Computed values

PET-OMat-S (machine-learned potential) run on CrPt4 (#87) finished: B0 = 209 GPa
DFT-r2SCAN run on Al3Au4Ti4Tl (#215) finished: effective mass of electrons = 0.76 m_0